First-principles data

* decomposition of surface-bound AlBr₂ to surface-bound AlBr and bromine adatom on W(110): harmonic transition-state theory on r²SCAN+rVV10//rev-vdW-DF2 (remark: the same calculation in rev-vdW-DF2 missed its lab check on barriers; the barrier may be far too high, as the path may not begin at the reactant's lowest pose; the path may not begin at the reactant's pose; the saddle is mainly another motion than the bond's breaking) log10 of the backward rate constant in s⁻¹ (300 °C, per site at unit coverages) 4.5
* the reaction MoF6* + BH2* → MoF5* + BH2F* on Mo(321): harmonic transition-state theory on r²SCAN+rVV10//rev-vdW-DF2 (remark: the same calculation in rev-vdW-DF2 missed its lab check on barriers; a lower path, on which other bonds change too, may exist; only an estimate, as no saddle converged; a reactant or product has no intact minimum) log10 of the backward rate constant in s⁻¹ (300 °C, per site at unit coverages) -7.9
* decomposition of surface-bound Al(CH₃)₃F to surface-bound Al(CH₃)₃ and fluorine adatom on Rh(111): harmonic transition-state theory on RPBE//rev-vdW-DF2 (remark: only an estimate, as no saddle converged) log10 of the backward rate constant in s⁻¹ (300 °C, per site at unit coverages) 11.1
* dissociation of adsorbed Ta(CO) into adsorbed Ta and adsorbed CO on the Si-terminated TaSi₂(101̄2) surface: harmonic transition-state theory on r²SCAN+rVV10//rev-vdW-DF2 (remark: the same calculation in rev-vdW-DF2 missed its lab check on barriers) log10 of the backward rate constant in s⁻¹ (300 °C, per site at unit coverages) 9.2
* NH* + O* → OH* + N* on tetragonal MoSi₂ (112), Si-terminated surface: harmonic transition-state theory on rev-vdW-DF2 (remark: this method missed its lab check on barriers; the surface itself rearranges) log10 of the backward rate constant in s⁻¹ (300 °C, per site at unit coverages) 7.5
* the reaction NH2* → NH* + H* on Si-terminated PtSi(011) (axes b < a < c): harmonic transition-state theory on rev-vdW-DF2 (remark: this method missed its lab check on barriers; the surface itself rearranges) log10 of the backward rate constant in s⁻¹ (300 °C, per site at unit coverages) 4.1
* the reaction AlH3Cl* + Cu* → AlH2Cl* + CuH* on Al-terminated θ-CuAl2(001): harmonic transition-state theory on optB88-vdW//rev-vdW-DF2 (remark: the same calculation in rev-vdW-DF2 missed its lab check on barriers; the saddle has no imaginary mode on a rigid slab) log10 of the backward rate constant in s⁻¹ (300 °C, per site at unit coverages) 10.3
* transfer of one chlorine atom from adsorbed Mo(NH₂)Cl to the Mo/N-terminated β-Mo₂N(001) surface to leave adsorbed Mo(NH₂): harmonic transition-state theory on RPBE//rev-vdW-DF2 log10 of the backward rate constant in s⁻¹ (300 °C, per site at unit coverages) 12.6
* H transfer from N₂H₄* to hfac* to form Hhfac* and NH₂NH* on the Ir(111) surface, Hhfac: hexafluoroacetylacetone (enol), hfac: hexafluoroacetylacetonate: harmonic transition-state theory on rev-vdW-DF2 (remark: this method missed its lab check on barriers) log10 of the backward rate constant in s⁻¹ (300 °C, per site at unit coverages) 10.8
* the reaction COH* → CO* + H* on Si-terminated tetragonal WSi2(112): harmonic transition-state theory on optB88-vdW//rev-vdW-DF2 (remark: the same calculation in rev-vdW-DF2 missed its lab check on barriers; a lower minimum than the products' lies just after the saddle) log10 of the backward rate constant in s⁻¹ (300 °C, per site at unit coverages) 1.2
* elementary step Ti(CH₃)Cl₃* + AlI₃* → Ti(CH₃)Cl₂* + AlClI₃* on the Al-terminated (110) surface of γ-TiAl: harmonic transition-state theory on rev-vdW-DF2 (remark: this method missed its lab check on barriers; a bond is so stretched that an adsorbate may be little more than its pieces; the program warned about an electronic state; the path may rise further; only an estimate, as no saddle converged; a reactant or product has no intact minimum; further bonds break past the saddle) log10 of the backward rate constant in s⁻¹ (300 °C, per site at unit coverages) 3.8
* SiCl₃OC(CH₃)(CHC(CH₃)(O))(a) → SiCl₂OC(CH₃)(CHC(CH₃)(O))(a) + Cl(a) on CoSi (100) with Co/Si termination: harmonic transition-state theory on rev-vdW-DF2 (remark: this method missed its lab check on barriers) log10 of the backward rate constant in s⁻¹ (300 °C, per site at unit coverages) -3.3, log10 of the reaction probability per collision from the gas (300 °C) 0.0
* reaction HBr* → Br* + H* on Si-terminated C54-TiSi2(111) precovered with 8.8 Br per nm², 1.36 nm² of surface per periodic cell: harmonic transition-state theory on RPBE//rev-vdW-DF2 (remark: the surface itself rearranges; the layer has a lower arrangement that the search missed; the layer rearranges into a higher form than its reference, and a lower one may exist; the search may have missed a lower arrangement of the layer; may include a further rebuilding of the surface; the layer is metastable) log10 of the backward rate constant in s⁻¹ (300 °C, per site at unit coverages) 1.7
* dissociation of Si(CH₃)₃(OC(CF₃)(CHC(CF₃)(O)))* into Si(CH₃)₂(OC(CF₃)(CHC(CF₃)(O)))* and CH₃* on Ru(0001): harmonic transition-state theory on RPBE//rev-vdW-DF2 log10 of the backward rate constant in s⁻¹ (300 °C, per site at unit coverages) 0.8, log10 of the reaction probability per collision from the gas (300 °C) -19.3
* surface decomposition of SiH₃Br* to SiH₂Br* + H* on the Si termination of NbSi₂(101̄2): harmonic transition-state theory on RPBE//rev-vdW-DF2 (remark: it probably has a faster way to split) log10 of the backward rate constant in s⁻¹ (300 °C, per site at unit coverages) 8.9, log10 of the reaction probability per collision from the gas (300 °C) -1.8
* SiCl₃CH₃* decomposition to CH₃* and SiCl₃* over the Si-terminated (210) facet of TiSi (lattice parameters ordered b < c < a): harmonic transition-state theory on RPBE//rev-vdW-DF2 (remark: a lower path, on which other bonds change too, may exist) log10 of the backward rate constant in s⁻¹ (300 °C, per site at unit coverages) -6.8, log10 of the reaction probability per collision from the gas (300 °C) -26.5
* the reaction Ni(iPr-dad)* → Ni* + iPr-dad* on Ni/Si-terminated NiSi(111), iPr-dad: 1,4-diisopropyl-1,4-diazabutadiene: harmonic transition-state theory on r²SCAN+rVV10//rev-vdW-DF2 (remark: the same calculation in rev-vdW-DF2 missed its lab check on barriers; the surface itself rearranges; the barrier may be too low, as DFT didn't follow the whole path; the barrier may be far too high, as the path may not begin at the reactant's lowest pose) log10 of the backward rate constant in s⁻¹ (300 °C, per site at unit coverages) -1.6
* conversion of adsorbed TiI₄ and adsorbed SiH₃ into adsorbed TiI₃ and adsorbed SiH₃I on Si/Ti-terminated Ti₅Si₃(0001): harmonic transition-state theory on optB88-vdW//rev-vdW-DF2 (remark: the same calculation in rev-vdW-DF2 missed its lab check on barriers; the program warned about an electronic state; an adsorbate has partly split; its magnetic state may differ from rev-vdW-DF2's) log10 of the backward rate constant in s⁻¹ (300 °C, per site at unit coverages) -3.6
* the reaction Ti(CH3C(CH2)CH3)I3* → TiI3* + CH3C(CH2)CH3* on Al-terminated Al3Ti(110): harmonic transition-state theory on r²SCAN+rVV10//rev-vdW-DF2 (remark: the same calculation in rev-vdW-DF2 missed its lab check on barriers; the saddle has no imaginary mode on a rigid slab; may include the slab's own magnetism) log10 of the backward rate constant in s⁻¹ (300 °C, per site at unit coverages) 7.4